First-principles data

Crystal & Symmetry & Case & Method & Result \\
\hline
orthorhombic AlIn$_{2}$Sc$_{2}$N$_{5}$ & Imm2 & - & DFT (PBE) & CBM effective mass 0.18 m₀ \\
orthorhombic Se & Pmma & +1.2% biaxial strain in the (100) plane & vdW-DF2 & DOS within ~0.2 eV of E$_{F}$ 0.670 states/eV per atom; strain energy 1.869 meV per atom; average in-plane stress (σ$_{xx}$ + σ$_{yy}$)/2 (tensile > 0) 0.732 GPa \\